rutile ZnF2, +0.8% (001) biaxial strain / PBE / εzz (z normal to the (001) plane): -0.706 %